When LiNiPtO4 [Pmc21] is calculated with PBE+U, the average volume per atom is 10.5 Å3/atom.
We ran r2SCAN on HgTe<sub>3</sub>Zn<sub>2</sub> [#186] and found that its E<sub>f</sub> is -0.41 eV per atom.